r²SCAN+U run on CoMnO3 (R-3) finished: r2SCAN+U BTE phonon MFP at 50% thermal conductivity accumulation at room temperature = 66.2 nm, four-phonon contribution to the total scattering rate of heat-carrying phonons at room temperature (BTE, r2SCAN+U) = 5.0 %
DFT (r2SCAN) run on Au10Ga2Al33N35 (P3m1, #156) finished: atomic volume = 11.4 Å3/atom
DFT (r2SCAN) run on PtGeO4 (P2/m) finished: αV/3 at room temperature (r2SCAN, full QHA) = 5.1 ppm/°C, absolute ratio of negative- to positive-Grüneisen mode contributions to thermal expansion at room temperature, calculated with r²SCAN = 0.00 %
DFT (r2SCAN) run on Cu12Ti5O16 (I23, #197) finished: magnetization M = 0.00 μB per atom
hybrid DFT (HSE06) run on AgHCl2 (R3m, #160) finished: computed E_gap = 4.02 eV
DFT (r2SCAN) run on Co4AlB4 (Immm, #71) finished: enthalpy of formation = -0.25 eV atom⁻¹
hybrid DFT (HSE06) run on InGa12AlN14 (Pmc21) finished: computed E_gap = 2.96 eV
r²SCAN+U run on Ag4PbNiO6 (P312, #149) finished: magnetization M = 0.00 μB per atom
hybrid DFT (HSE06) run on K2ZnSn (Cmcm) finished: enthalpy of formation = -0.20 eV atom⁻¹
r²SCAN+rVV10 run on CdSiN2 (Pna21) finished: enthalpy of formation = -0.79 eV atom⁻¹
DFT (r2SCAN) run on ErLuH2O2 (P-4m2, #115) finished: enthalpy of formation = -2.52 eV atom⁻¹
DFT (r2SCAN) run on TlPb2LaSnSe4S (0001) (P63mc, #186) (remark: may be polar) finished: specific surface energy = 0.30 J/m2
hybrid DFT (HSE06) run on Zn2SnSeSCl4 (Pcca, #54) finished: computed min. direct gap = 2.57 eV, computed band-gap energy (incl. SOC) = 2.30 eV
r²SCAN+rVV10 run on KNaSb2Se2S2 (P1), (10-1) surface finished: specific surface energy = 0.26 J/m2
hybrid DFT (HSE06) run on zinc-blende ZnS, temperature: 300 finished: phonon thermal conductivity along c at room temperature from Boltzmann transport calculations with the HSE06 hybrid functional = 35.37 W m-1 K-1, relative increase in HSE06 κph at room temperature with all elements monoisotopic = 11.5 % [measured: thermal conductivity = 26.4 W/(m K) (zincblende, 273 K, mineral)]
DFT (r2SCAN) run on Ca9In3O2 (P-3m1) (remark: the magnetic order is undecided) finished: maximum on-site magnetic moment = 0.15 μB, saturation magnetization = 0.01 T
HSEsol run on CaCd3Ti2Sn2O12 (P1) finished: enthalpy of formation = -2.20 eV atom⁻¹
DFT (r2SCAN) run on Sc2BeSi3 (P6/mmm, #191), spin-orbit: if heavy finished: phonon-limited resistivity at room temperature along the most conductive direction (r2SCAN, with any spin-orbit correction) = 18.19 μΩ cm, resistivity anisotropy ρ_max/ρ_min (r2SCAN, with any spin-orbit correction) = 1.59, electrical resistivity due to phonon scattering at 77 K in the Ziman approximation, using r2SCAN with any correction for spin-orbit interaction = 1.79 μΩ cm, temperature coefficient of the phonon-limited resistivity at room temperature (r2SCAN, with any spin-orbit correction) = 0.420 % per K, Drude relaxation time at room temperature (r2SCAN, with any spin-orbit correction) = 26.8 fs, unscreened free-carrier plasma energy (r2SCAN meta-GGA, any SOC correction included) = 2.97 eV
hybrid DFT (HSE06) run on ordered Sn0.25Ge0.25Si0.5 (I212121, #24) finished: computed E_gap = 0.99 eV
a fit to the RPA's screening (on r²SCAN's bands) run on Ge3P4 (I-42m, #121) finished: inverse screening length μ = 1.25 Å⁻¹
DFT (r2SCAN) run on Co2Ni5Pd (P4/mmm, #123) finished: magnetization M = 1.01 μB per atom
DFT (r2SCAN) run on LaFe6Pt2InSb24 (R-3, #148) finished: atomic volume = 23.0 Å3/atom
r²SCAN with the gap of HSE06, with independent particles run on AgGe2AsP2 (Cmc21) finished: extinction coefficient k of the film at 365 nm = 2.07, index of refraction of the film at 365 nm = 3.62
strained cells' stresses (r²SCAN) run on LiNbO3-type zinc metastannate, temperature: 300, bands: hse06, carriers: electrons, doping: 19 finished: longitudinal (P-wave) modulus fed into AMSET = 307 GPa